Relaxed structures from a DFT study of In on Zn's site next to a vacancy of Zn in ZnO (P63mc)

They can include metastable forms and reference structures, such as a clean host or a free molecule. Learned potentials proposed many of the starting structures, and made any amorphous part.

A periodic cell (InO150Zn148, charge +1, net moment 2 μB), relaxed in DD-r2SCAN (23.1% exact exchange):
299
Lattice="16.1289 0 0 -8.0644 13.968 0 0 0 15.5288" pbc="T T T"
Zn -0.035 1.936 0.022
Zn 3.26 1.936 0.022
Zn 6.465 1.872 0.014
Zn 12.888 1.872 0.014
Zn -1.644 4.684 0.026
Zn 1.612 4.683 0.042
Zn 4.869 4.684 0.026
Zn -3.227 7.444 0.001
Zn 6.452 7.444 0.001
Zn -0.002 7.453 0
Zn 3.227 7.453 0
Zn -3.158 13.037 0.02
Zn 0.015 13.039 0
Zn 3.209 13.039 0
Zn 6.382 13.037 0.02
O -6.452 13.048 1.865
O -0.021 1.879 1.996
O 3.245 1.879 1.996
O 6.455 1.865 1.976
O 9.677 1.864 1.964
O 12.899 1.865 1.976
O -1.621 4.665 1.987
O 1.612 4.66 1.999
O 4.845 4.665 1.987
O 8.065 4.659 1.965
O 11.288 4.659 1.965
O -3.229 7.456 1.968
O -0.002 7.452 1.968
O 3.227 7.452 1.968
O 6.454 7.456 1.968
O 9.677 7.457 1.959
O -4.842 10.249 1.957
O -1.616 10.247 1.966
O 1.612 10.245 1.964
O 4.84 10.247 1.966
O 8.067 10.249 1.957
O -3.224 13.042 1.974
O -0.001 13.039 1.968
O 3.226 13.039 1.968
O 6.449 13.043 1.974
Zn 4.847 0.936 2.608
Zn 8.069 0.931 2.591
Zn 11.284 0.931 2.591
Zn 14.507 0.936 2.608
Zn 1.612 0.953 2.561
Zn -0.009 3.739 2.615
Zn 3.233 3.739 2.615
Zn 6.459 3.729 2.596
Zn 9.677 3.726 2.585
Zn 12.895 3.729 2.596
Zn -1.617 6.531 2.596
Zn 1.612 6.532 2.597
Zn 4.841 6.531 2.596
Zn 8.067 6.521 2.583
Zn 11.287 6.521 2.583
Zn -3.228 9.317 2.589
Zn 0 9.316 2.584
Zn 3.225 9.316 2.584
Zn 6.452 9.317 2.589
Zn 9.677 9.313 2.587
Zn -4.845 12.111 2.568
Zn -1.608 12.105 2.596
Zn 1.612 12.105 2.587
Zn 4.833 12.105 2.596
Zn 8.069 12.111 2.568
O 1.612 0.927 4.538
O -4.847 12.112 4.531
O 8.072 12.112 4.531
O 4.838 0.928 4.576
O 8.065 0.931 4.558
O 11.288 0.931 4.558
O 14.515 0.928 4.576
O -0.002 3.727 4.582
O 3.227 3.727 4.582
O 6.454 3.726 4.563
O 9.677 3.725 4.554
O 12.9 3.725 4.563
O -1.616 6.523 4.563
O 1.612 6.525 4.564
O 4.84 6.523 4.563
O 8.066 6.52 4.552
O 11.288 6.52 4.552
O -3.232 9.318 4.556
O -0.001 9.314 4.552
O 3.226 9.314 4.552
O 6.457 9.318 4.556
O 9.677 9.319 4.554
O -1.617 12.107 4.561
O 1.612 12.107 4.555
O 4.841 12.107 4.561
Zn 0.004 1.859 5.178
Zn 3.22 1.859 5.178
Zn 6.456 1.864 5.176
Zn 9.677 1.865 5.175
Zn 12.897 1.864 5.176
Zn -1.622 4.662 5.179
Zn 1.612 4.665 5.179
Zn 4.846 4.662 5.179
Zn 8.068 4.66 5.174
Zn 11.286 4.66 5.174
Zn -3.232 7.454 5.171
Zn -0.003 7.455 5.176
Zn 3.227 7.455 5.176
Zn 6.457 7.454 5.171
Zn 9.677 7.454 5.168
Zn -1.613 10.242 5.171
Zn 1.612 10.244 5.17
Zn 4.838 10.242 5.171
Zn -4.842 10.254 5.175
Zn 8.066 10.254 5.175
Zn -6.452 13.037 5.172
Zn -3.235 13.028 5.178
Zn 0 13.037 5.173
Zn 3.224 13.037 5.173
Zn 6.459 13.028 5.178
O 6.455 1.862 7.147
O 9.677 1.863 7.145
O 12.899 1.862 7.147
O 8.065 4.656 7.144
O 11.288 4.656 7.144
O -0.002 7.45 7.145
O 3.227 7.45 7.145
O -3.23 7.45 7.141
O 6.454 7.45 7.141
O 9.677 7.451 7.137
O -1.613 10.24 7.139
O 1.612 10.242 7.139
O 4.837 10.24 7.139
O -4.841 10.254 7.146
O 8.065 10.254 7.146
O -6.452 13.027 7.138
O -0.001 13.036 7.143
O 3.226 13.036 7.143
O 0.005 1.855 7.16
O 3.22 1.855 7.16
O -1.619 4.656 7.15
O 1.612 4.66 7.152
O 4.843 4.656 7.15
O -3.237 13.025 7.151
O 6.462 13.025 7.151
Zn 4.849 0.922 7.74
Zn 14.504 0.922 7.74
Zn -0.003 3.731 7.742
Zn 3.228 3.731 7.742
Zn -3.228 9.313 7.75
Zn 6.453 9.313 7.75
Zn 9.677 9.311 7.75
Zn 1.612 0.904 7.755
Zn 8.068 0.928 7.759
Zn 11.286 0.928 7.759
Zn 6.457 3.725 7.76
Zn 9.677 3.725 7.759
Zn 12.896 3.725 7.76
Zn -1.617 6.523 7.756
Zn 1.612 6.526 7.759
Zn 4.842 6.523 7.756
Zn 8.067 6.519 7.756
Zn 11.287 6.519 7.756
Zn 0 9.313 7.756
Zn 3.224 9.313 7.756
Zn -4.851 12.106 7.796
Zn -1.612 12.1 7.751
Zn 1.612 12.103 7.755
Zn 4.837 12.1 7.751
Zn 8.076 12.106 7.796
O 4.844 0.926 9.723
O 8.064 0.927 9.732
O 11.289 0.927 9.732
O 14.509 0.926 9.723
O 0.003 3.72 9.727
O 3.222 3.72 9.727
O 6.45 3.719 9.734
O 9.677 3.722 9.731
O 12.903 3.719 9.734
O -1.612 6.514 9.728
O 1.612 6.517 9.732
O 4.837 6.514 9.728
O 8.064 6.514 9.727
O 11.289 6.514 9.727
O -3.224 9.308 9.72
O 0.002 9.308 9.727
O 3.223 9.308 9.727
O 6.448 9.308 9.72
O 9.677 9.304 9.72
O -1.608 12.098 9.724
O 1.612 12.101 9.726
O 4.832 12.098 9.724
O 1.612 0.902 9.751
O -4.857 12.117 9.769
O 8.081 12.117 9.769
Zn 0.006 1.847 10.236
Zn 3.218 1.847 10.236
Zn 6.458 1.86 10.342
Zn 9.677 1.862 10.342
Zn 12.895 1.86 10.342
Zn -1.617 4.657 10.335
Zn 1.612 4.662 10.332
Zn 4.842 4.657 10.335
Zn 8.065 4.655 10.344
Zn 11.288 4.655 10.344
Zn -3.229 7.447 10.336
Zn -0.003 7.45 10.34
Zn 3.227 7.45 10.34
Zn 6.453 7.447 10.336
Zn 9.677 7.444 10.343
Zn -4.84 10.232 10.331
Zn -1.612 10.235 10.336
Zn 1.612 10.24 10.341
Zn 4.837 10.235 10.336
Zn 8.065 10.232 10.331
Zn -3.215 13.027 10.327
Zn 0.003 13.031 10.34
Zn 3.222 13.031 10.34
Zn 6.44 13.027 10.327
Zn -6.452 13.04 10.516
O -0.232 1.997 12.239
O 3.456 1.997 12.239
O 6.451 1.858 12.321
O 9.677 1.864 12.315
O 12.903 1.858 12.321
O -1.616 4.649 12.314
O 4.84 4.649 12.314
O 8.062 4.649 12.317
O 11.291 4.649 12.317
O 1.612 4.666 12.314
O -3.225 7.428 12.307
O -0.004 7.442 12.314
O 3.229 7.442 12.314
O 6.449 7.428 12.307
O 9.677 7.435 12.314
O -4.818 10.185 12.302
O -1.606 10.227 12.309
O 1.612 10.238 12.314
O 4.83 10.227 12.309
O 8.043 10.185 12.302
O -3.191 13.021 12.305
O 0.006 13.038 12.313
O 3.219 13.038 12.313
O 6.416 13.02 12.305
O -6.452 12.922 12.458
Zn 8.077 0.926 12.934
Zn 11.276 0.926 12.934
Zn 6.459 3.724 12.94
Zn 9.677 3.725 12.933
Zn 12.895 3.724 12.94
Zn -1.619 6.521 12.934
Zn 1.612 6.546 12.939
Zn 4.843 6.521 12.934
Zn 8.065 6.512 12.931
Zn 11.288 6.512 12.931
Zn -3.207 9.283 12.929
Zn 0.005 9.304 12.933
Zn 3.219 9.304 12.933
Zn 6.431 9.283 12.929
Zn 9.677 9.301 12.918
Zn -4.794 12.053 12.853
Zn -1.582 12.077 12.929
Zn 1.612 12.098 12.931
Zn 4.807 12.077 12.929
Zn 8.018 12.053 12.853
Zn 4.924 0.855 12.987
Zn 14.43 0.855 12.987
Zn 0.006 3.837 12.998
Zn 3.218 3.837 12.998
O 4.837 0.932 14.926
O 8.062 0.932 14.905
O 11.291 0.932 14.905
O 14.516 0.932 14.926
O 6.452 3.726 14.91
O 9.677 3.724 14.904
O 12.902 3.726 14.91
O -0.015 3.786 14.93
O 3.239 3.786 14.93
O -1.615 6.526 14.902
O 1.612 6.526 14.906
O 4.839 6.526 14.902
O 8.064 6.52 14.904
O 11.29 6.52 14.904
O -3.208 9.3 14.9
O 0.004 9.309 14.902
O 3.22 9.309 14.902
O 6.432 9.3 14.9
O 9.677 9.321 14.897
O -4.747 12.065 14.874
O -1.587 12.098 14.899
O 1.612 12.103 14.901
O 4.812 12.098 14.899
O 7.972 12.065 14.874
O 1.612 1.136 14.979
In -6.452 13.135 15.251
Zn 9.677 1.865 15.525
Zn 8.07 4.659 15.525
Zn 11.283 4.659 15.525
Zn 9.677 7.449 15.518
Zn -4.819 10.193 15.525
Zn -1.602 10.236 15.527
Zn 1.612 10.242 15.524
Zn 4.827 10.236 15.527
Zn 8.043 10.193 15.525

A periodic cell (InO150Zn148, net moment 1 μB), relaxed in DD-r2SCAN (23.1% exact exchange):
299
Lattice="16.1289 0 0 -8.0644 13.968 0 0 0 15.5288" pbc="T T T"
Zn -0.038 1.908 0.002
Zn 3.259 1.921 0.026
Zn 6.47 1.873 0.017
Zn -1.621 4.658 0.002
Zn 1.611 4.668 0.003
Zn 4.849 4.667 0.005
Zn 6.446 7.434 -0.001
Zn -1.601 10.223 0.012
Zn -3.127 13.045 0.029
Zn 0.038 13.045 0.021
Zn 3.219 13.039 0.003
O -6.457 13.042 1.844
O -0.001 1.86 1.963
O 3.231 1.864 1.98
O 6.457 1.867 1.981
O 9.68 1.861 1.968
O 12.907 1.858 1.962
O -1.609 4.647 1.972
O 11.291 4.649 1.96
O 1.615 4.651 1.973
O 4.839 4.654 1.975
O 8.064 4.652 1.966
O -3.22 7.434 1.966
O 0.004 7.445 1.969
O 3.228 7.447 1.969
O 6.45 7.448 1.969
O 9.675 7.44 1.956
O -4.835 10.214 1.964
O -1.604 10.243 1.981
O 1.618 10.244 1.97
O 4.84 10.243 1.968
O 8.061 10.239 1.957
O 0.015 13.039 1.985
O 3.232 13.036 1.972
O 6.451 13.038 1.958
O -3.188 13.057 2.005
Zn -4.826 12.095 2.505
Zn 1.613 0.917 2.563
Zn 4.847 0.94 2.616
Zn 8.071 0.934 2.599
Zn 11.293 0.932 2.586
Zn 14.516 0.929 2.591
Zn 0.002 3.721 2.594
Zn 3.226 3.729 2.603
Zn 6.455 3.73 2.596
Zn 9.679 3.725 2.585
Zn 12.901 3.722 2.582
Zn -1.608 6.512 2.585
Zn 1.615 6.517 2.587
Zn 4.839 6.518 2.591
Zn 8.066 6.516 2.58
Zn 11.289 6.514 2.574
Zn -3.222 9.3 2.578
Zn 0.008 9.306 2.588
Zn 3.229 9.31 2.586
Zn 6.452 9.31 2.588
Zn 9.68 9.304 2.571
Zn -1.594 12.1 2.609
Zn 1.625 12.101 2.598
Zn 4.844 12.103 2.591
Zn 8.075 12.106 2.551
O 1.612 0.921 4.529
O 8.063 6.516 4.55
O 11.288 6.515 4.544
O -3.223 9.308 4.549
O 9.671 9.312 4.543
O -4.846 12.112 4.496
O 8.072 12.11 4.518
O 4.835 0.935 4.583
O 8.066 0.933 4.566
O 11.292 0.931 4.556
O 14.521 0.927 4.559
O 0.002 3.715 4.562
O 3.225 3.72 4.569
O 6.452 3.725 4.564
O 9.677 3.724 4.555
O 12.902 3.721 4.552
O -1.61 6.513 4.554
O 1.615 6.516 4.556
O 4.839 6.517 4.559
O 0.006 9.308 4.556
O 3.228 9.311 4.555
O 6.454 9.314 4.556
O -1.609 12.105 4.577
O 1.618 12.105 4.565
O 4.846 12.107 4.559
Zn -4.841 10.253 5.137
Zn 0.009 1.851 5.18
Zn 3.211 1.855 5.185
Zn 6.454 1.864 5.184
Zn 9.682 1.865 5.178
Zn 12.906 1.861 5.172
Zn -1.615 4.652 5.171
Zn 1.61 4.656 5.176
Zn 4.839 4.655 5.179
Zn 8.068 4.659 5.176
Zn 11.291 4.658 5.171
Zn -3.229 7.446 5.163
Zn -0.001 7.446 5.173
Zn 3.226 7.449 5.174
Zn 6.455 7.45 5.171
Zn 9.679 7.451 5.161
Zn -1.612 10.234 5.168
Zn 1.615 10.24 5.177
Zn 4.84 10.242 5.172
Zn 8.068 10.254 5.166
Zn -6.446 13.029 5.161
Zn -3.241 13.025 5.164
Zn 0.005 13.038 5.182
Zn 3.232 13.038 5.176
Zn 6.467 13.029 5.177
O 9.677 1.864 7.148
O 12.903 1.863 7.141
O -1.616 4.654 7.14
O 1.61 4.657 7.143
O 4.837 4.654 7.148
O 8.064 4.658 7.146
O 11.288 4.658 7.14
O -3.231 7.448 7.129
O -0.002 7.448 7.141
O 3.225 7.449 7.143
O 9.677 7.45 7.128
O 6.453 7.451 7.14
O -1.611 10.239 7.135
O 1.612 10.242 7.146
O 4.837 10.242 7.14
O -4.843 10.253 7.108
O 8.062 10.26 7.136
O -6.459 13.037 7.126
O -3.241 13.028 7.146
O 3.227 13.038 7.145
O 6.464 13.03 7.148
O 0.01 1.853 7.151
O 3.208 1.855 7.157
O 6.451 1.863 7.154
O 0 13.039 7.152
Zn 4.833 0.93 7.743
Zn -3.239 9.315 7.741
Zn 9.681 9.316 7.74
Zn -1.616 12.098 7.741
Zn 1.607 0.906 7.806
Zn 8.066 0.933 7.766
Zn 11.291 0.933 7.762
Zn 14.515 0.929 7.753
Zn -0.003 3.723 7.753
Zn 3.221 3.725 7.756
Zn 6.453 3.729 7.765
Zn 9.679 3.729 7.763
Zn 12.899 3.727 7.759
Zn -1.621 6.521 7.756
Zn 1.61 6.52 7.759
Zn 4.84 6.521 7.758
Zn 8.07 6.525 7.761
Zn 11.287 6.524 7.761
Zn -0.003 9.309 7.759
Zn 3.226 9.311 7.761
Zn 6.457 9.316 7.751
Zn -4.866 12.097 7.766
Zn 1.615 12.104 7.761
Zn 4.843 12.104 7.754
Zn 8.08 12.11 7.803
O 4.837 0.928 9.725
O 8.06 0.93 9.739
O 11.284 0.933 9.731
O 14.504 0.934 9.722
O -0.006 3.73 9.721
O 3.222 3.73 9.728
O 6.45 3.725 9.736
O 9.676 3.726 9.733
O 12.896 3.728 9.728
O -1.621 6.524 9.722
O 1.61 6.521 9.728
O 4.836 6.52 9.727
O 8.066 6.522 9.728
O 11.285 6.526 9.728
O -3.227 9.319 9.696
O -0.001 9.312 9.728
O 3.222 9.312 9.73
O 6.444 9.312 9.72
O 9.67 9.313 9.695
O -4.873 12.115 9.736
O -1.62 12.102 9.722
O 1.607 12.105 9.732
O 4.833 12.104 9.723
O 1.61 0.902 9.779
O 8.085 12.116 9.774
Zn -3.259 13.014 10.243
Zn -0.012 1.865 10.33
Zn 3.222 1.867 10.325
Zn 6.448 1.864 10.344
Zn 9.675 1.866 10.35
Zn 12.897 1.868 10.348
Zn -1.621 4.665 10.34
Zn 1.604 4.66 10.339
Zn 4.837 4.66 10.342
Zn 8.066 4.665 10.347
Zn 11.287 4.669 10.349
Zn -0.009 7.448 10.341
Zn 3.223 7.45 10.344
Zn 6.453 7.451 10.34
Zn -1.627 10.23 10.337
Zn 1.608 10.24 10.346
Zn 4.837 10.243 10.342
Zn 8.071 10.229 10.332
Zn -0.006 13.032 10.34
Zn 3.223 13.038 10.34
Zn 6.447 13.039 10.334
Zn -3.235 7.471 10.351
Zn 9.679 7.471 10.359
Zn -4.846 10.246 10.394
Zn -6.429 13.011 10.545
O -2.993 13.174 12.236
O -0.056 1.925 12.3
O 3.229 1.906 12.305
O 6.444 1.86 12.323
O 9.665 1.863 12.322
O 12.886 1.871 12.319
O -1.63 4.668 12.309
O 1.605 4.668 12.312
O 4.841 4.658 12.315
O 8.059 4.65 12.318
O 11.282 4.662 12.319
O -3.212 7.429 12.313
O 0.004 7.442 12.312
O 3.223 7.449 12.316
O 6.439 7.436 12.31
O 9.654 7.437 12.323
O -4.83 10.101 12.272
O -1.598 10.223 12.309
O 1.607 10.243 12.319
O 4.824 10.238 12.314
O 8.033 10.21 12.303
O -0.012 13.037 12.317
O 3.201 13.043 12.311
O 6.382 13.047 12.303
O -6.588 13.131 12.486
Zn 7.991 12.07 12.841
Zn 8.063 0.931 12.941
Zn 11.282 0.934 12.933
Zn 14.504 0.934 12.918
Zn 1.578 1.028 12.853
Zn 6.454 3.736 12.936
Zn 9.677 3.731 12.932
Zn 12.894 3.735 12.929
Zn -0.021 3.767 12.934
Zn 3.218 3.767 12.934
Zn -1.616 6.524 12.935
Zn 1.612 6.526 12.936
Zn 4.833 6.52 12.934
Zn 8.058 6.519 12.933
Zn 11.286 6.542 12.919
Zn -3.253 9.323 12.93
Zn 0.005 9.291 12.937
Zn 3.217 9.308 12.934
Zn 6.432 9.293 12.927
Zn 9.702 9.349 12.921
Zn 1.609 12.101 12.933
Zn 4.801 12.097 12.929
Zn 4.809 1.038 12.988
Zn -1.539 12.02 12.985
O 4.842 0.943 14.928
O 8.066 0.931 14.913
O 11.29 0.929 14.907
O 14.521 0.927 14.899
O 1.62 1.05 14.876
O -0.001 3.749 14.906
O 6.45 3.723 14.908
O 9.675 3.721 14.905
O 12.904 3.721 14.905
O 3.232 3.753 14.905
O -1.597 6.506 14.908
O 1.617 6.521 14.907
O 4.833 6.517 14.906
O 8.057 6.512 14.909
O 11.291 6.512 14.9
O -3.173 9.266 14.91
O 0.014 9.306 14.908
O 3.221 9.307 14.906
O 6.423 9.289 14.9
O 9.672 9.31 14.912
O 7.968 12.045 14.869
O -1.55 12.092 14.922
O 1.622 12.102 14.904
O 4.814 12.095 14.902
O -4.66 12.036 15.063
In -6.381 12.995 15.207
Zn 9.682 1.866 15.526
Zn 12.9 1.863 15.519
Zn 8.068 4.655 15.524
Zn 11.289 4.655 15.516
Zn -3.217 7.42 15.521
Zn 0.002 7.447 15.527
Zn 9.678 7.443 15.509
Zn 3.225 7.45 15.527
Zn -4.793 10.177 15.487
Zn 1.615 10.242 15.527
Zn 4.828 10.236 15.526
Zn 8.039 10.174 15.522
Zn 6.395 13.042 15.524

A periodic cell (InO150Zn148, charge -1), relaxed in DD-r2SCAN (23.1% exact exchange):
299
Lattice="16.1289 0 0 -8.0644 13.968 0 0 0 15.5288" pbc="T T T"
Zn -0.033 1.906 0.001
Zn 3.272 1.919 0
Zn -1.619 4.657 0.005
Zn 1.612 4.668 0.003
Zn 4.849 4.669 0.006
Zn 6.445 7.434 0.006
Zn 3.224 7.45 0.002
Zn 4.828 10.237 0.003
Zn 8.038 10.174 0
Zn 3.221 13.041 0.005
Zn 6.397 13.043 0.001
O -6.472 13.048 1.807
O -0.003 1.862 1.963
O 3.228 1.869 1.964
O 6.462 1.872 1.963
O 9.685 1.863 1.962
O 12.91 1.858 1.966
O -1.608 4.645 1.976
O 11.294 4.649 1.962
O 1.614 4.653 1.975
O 4.838 4.658 1.978
O 8.068 4.654 1.97
O -3.217 7.429 1.966
O 0.005 7.443 1.971
O 3.228 7.448 1.975
O 6.45 7.449 1.978
O 9.674 7.435 1.963
O -4.838 10.193 1.97
O -1.602 10.237 1.965
O 1.621 10.242 1.971
O 4.841 10.244 1.975
O 8.06 10.238 1.964
O 0.022 13.04 1.966
O 3.237 13.037 1.976
O 6.45 13.039 1.963
O -3.182 13.06 1.97
Zn -4.828 12.099 2.435
Zn 1.617 0.909 2.542
Zn 8.086 12.113 2.542
Zn 4.849 0.937 2.579
Zn 8.069 0.932 2.576
Zn 11.293 0.933 2.585
Zn 14.519 0.929 2.595
Zn 0.005 3.719 2.598
Zn 3.226 3.724 2.596
Zn 6.455 3.726 2.587
Zn 9.681 3.723 2.584
Zn 12.903 3.721 2.585
Zn -1.607 6.511 2.587
Zn 1.615 6.517 2.59
Zn 4.839 6.518 2.596
Zn 8.065 6.514 2.587
Zn 11.291 6.514 2.576
Zn -3.216 9.299 2.572
Zn 0.005 9.309 2.58
Zn 3.228 9.311 2.59
Zn 6.452 9.311 2.596
Zn 9.677 9.3 2.579
Zn -1.597 12.103 2.572
Zn 1.622 12.103 2.587
Zn 4.845 12.104 2.598
O -4.85 12.112 4.449
O 1.613 0.92 4.513
O 8.068 0.933 4.547
O 11.29 6.514 4.547
O -3.222 9.307 4.544
O 0.008 9.307 4.55
O -1.607 12.104 4.544
O 8.074 12.111 4.513
O 4.835 0.938 4.551
O 11.293 0.932 4.556
O 14.523 0.927 4.565
O 0.002 3.714 4.566
O 3.225 3.72 4.564
O 6.453 3.726 4.556
O 9.679 3.724 4.555
O 12.903 3.721 4.556
O -1.61 6.512 4.557
O 1.615 6.516 4.56
O 4.839 6.518 4.565
O 8.064 6.516 4.556
O 3.228 9.311 4.56
O 6.455 9.315 4.564
O 9.669 9.311 4.551
O 1.619 12.106 4.557
O 4.849 12.109 4.566
Zn -4.837 10.267 5.123
Zn -3.246 13.023 5.123
Zn 0.018 1.847 5.182
Zn 3.214 1.849 5.172
Zn 6.451 1.858 5.167
Zn 9.676 1.861 5.176
Zn 12.907 1.86 5.176
Zn -1.613 4.652 5.176
Zn 1.613 4.655 5.178
Zn 4.84 4.651 5.177
Zn 8.066 4.655 5.177
Zn 11.29 4.657 5.176
Zn -0.001 7.45 5.175
Zn 3.226 7.449 5.179
Zn -3.228 7.45 5.166
Zn 6.456 7.45 5.177
Zn 9.681 7.452 5.167
Zn -1.611 10.242 5.157
Zn 1.612 10.244 5.175
Zn 4.84 10.243 5.178
Zn 8.07 10.26 5.172
Zn -6.434 13.027 5.151
Zn -0.002 13.038 5.166
Zn 3.229 13.038 5.176
Zn 6.474 13.028 5.182
O 3.206 1.852 7.141
O 6.45 1.861 7.132
O 9.674 1.863 7.144
O 12.903 1.862 7.144
O -1.614 4.655 7.144
O 1.612 4.658 7.144
O 4.838 4.653 7.145
O 8.063 4.656 7.145
O 11.288 4.658 7.144
O -3.23 7.45 7.131
O 3.225 7.45 7.147
O -0.002 7.45 7.142
O 6.453 7.451 7.145
O 9.678 7.451 7.132
O -1.611 10.242 7.119
O 1.611 10.244 7.142
O 4.837 10.242 7.144
O -4.84 10.263 7.096
O 8.063 10.265 7.141
O -6.452 13.037 7.116
O -3.243 13.028 7.096
O -0.003 13.04 7.131
O 3.226 13.038 7.145
O 0.016 1.85 7.154
O 6.47 13.028 7.154
Zn 4.835 0.913 7.738
Zn -3.237 9.325 7.738
Zn 9.691 9.324 7.738
Zn -1.63 12.108 7.738
Zn 1.618 0.899 7.816
Zn 8.057 0.928 7.767
Zn 11.287 0.933 7.765
Zn 14.518 0.93 7.755
Zn 0.001 3.721 7.756
Zn 3.224 3.715 7.756
Zn 6.452 3.716 7.765
Zn 9.676 3.725 7.767
Zn 12.9 3.727 7.765
Zn -1.621 6.525 7.761
Zn 1.609 6.52 7.764
Zn 4.84 6.517 7.761
Zn 8.071 6.522 7.765
Zn 11.289 6.526 7.767
Zn -0.01 9.317 7.761
Zn 3.222 9.314 7.764
Zn 6.459 9.318 7.756
Zn -4.847 12.11 7.781
Zn 1.603 12.109 7.761
Zn 4.842 12.107 7.756
Zn 8.095 12.117 7.816
O 4.835 0.934 9.691
O 8.057 0.929 9.732
O 11.283 0.935 9.732
O 14.505 0.938 9.723
O -0.004 3.73 9.723
O 3.221 3.73 9.723
O 6.451 3.721 9.73
O 9.677 3.725 9.735
O 12.897 3.729 9.732
O -1.62 6.525 9.726
O 1.608 6.521 9.732
O 4.836 6.52 9.728
O 8.067 6.52 9.73
O 11.288 6.526 9.732
O -3.224 9.321 9.691
O -0.002 9.313 9.726
O 3.221 9.314 9.732
O 6.445 9.313 9.723
O 9.673 9.313 9.691
O -4.867 12.122 9.731
O -1.62 12.099 9.691
O 1.603 12.108 9.726
O 4.832 12.106 9.723
O 1.614 0.895 9.789
O 8.096 12.123 9.789
Zn -0.005 1.862 10.331
Zn 3.243 1.857 10.33
Zn -1.619 4.666 10.344
Zn 1.61 4.657 10.345
Zn 4.84 4.654 10.342
Zn 6.454 7.449 10.342
Zn -0.01 7.456 10.347
Zn 3.223 7.451 10.346
Zn 1.602 10.248 10.347
Zn 4.836 10.245 10.345
Zn 8.078 10.23 10.33
Zn -1.63 10.253 10.342
Zn 3.214 13.037 10.344
Zn 6.45 13.041 10.331
Zn 6.431 1.846 10.36
Zn 9.663 1.86 10.355
Zn 12.895 1.867 10.352
Zn 8.061 4.658 10.35
Zn 11.285 4.669 10.355
Zn -3.234 7.483 10.357
Zn 9.681 7.475 10.36
Zn -4.837 10.269 10.395
Zn -3.248 13.022 10.395
Zn -0.033 13.027 10.357
Zn -6.395 13.004 10.582
O -0.054 1.927 12.3
O 3.241 1.917 12.302
O 6.46 1.902 12.323
O 9.668 1.864 12.324
O 12.887 1.871 12.323
O -1.627 4.669 12.313
O 1.61 4.67 12.317
O 4.842 4.674 12.313
O 8.062 4.657 12.319
O 11.283 4.663 12.324
O -3.207 7.429 12.317
O 0.007 7.448 12.318
O 6.437 7.437 12.313
O 9.647 7.422 12.323
O 3.223 7.451 12.317
O -4.85 10.044 12.262
O -1.593 10.231 12.309
O 1.617 10.237 12.318
O 4.825 10.238 12.317
O 8.024 10.202 12.302
O 0.027 13.031 12.317
O 3.208 13.042 12.313
O -3.059 13.146 12.262
O 6.369 13.051 12.3
O -6.623 13.135 12.529
Zn 1.601 1.045 12.838
Zn 7.96 12.059 12.838
Zn 4.827 0.915 12.925
Zn 8.038 0.917 12.919
Zn 11.276 0.932 12.931
Zn 14.508 0.935 12.918
Zn 6.449 3.737 12.938
Zn 9.672 3.728 12.93
Zn 12.896 3.736 12.931
Zn -0.014 3.767 12.934
Zn 3.232 3.757 12.933
Zn -1.612 6.529 12.935
Zn 1.612 6.528 12.938
Zn 4.831 6.523 12.938
Zn 8.052 6.514 12.938
Zn 11.289 6.548 12.919
Zn -3.243 9.347 12.921
Zn -0.003 9.314 12.934
Zn 3.217 9.308 12.938
Zn 6.426 9.29 12.933
Zn 9.685 9.329 12.925
Zn -1.651 12.102 12.921
Zn 1.604 12.099 12.935
Zn 4.795 12.096 12.934
O 8.072 0.934 14.903
O 11.296 0.93 14.909
O 14.523 0.927 14.901
O 4.843 0.954 14.916
O 1.619 1.061 14.867
O -0.001 3.749 14.908
O 6.452 3.737 14.915
O 9.678 3.724 14.907
O 12.907 3.721 14.909
O 3.232 3.763 14.907
O -1.594 6.502 14.91
O 1.617 6.522 14.911
O 4.832 6.522 14.911
O 8.054 6.512 14.915
O 11.291 6.51 14.903
O -3.173 9.259 14.905
O 0.019 9.301 14.909
O 3.224 9.306 14.911
O 6.421 9.287 14.907
O 9.66 9.296 14.916
O 7.954 12.035 14.867
O -1.541 12.086 14.905
O 1.636 12.097 14.91
O 4.816 12.094 14.908
In -6.385 12.998 15.135
O -4.68 12.014 15.15
Zn 6.464 1.87 15.515
Zn 9.679 1.863 15.516
Zn 12.903 1.862 15.52
Zn 8.07 4.653 15.526
Zn 11.29 4.653 15.516
Zn -3.213 7.419 15.518
Zn 0.002 7.449 15.526
Zn 9.677 7.434 15.515
Zn -4.798 10.149 15.49
Zn -1.601 10.236 15.514
Zn 1.615 10.241 15.526
Zn -3.124 13.048 15.49
Zn 0.032 13.041 15.518
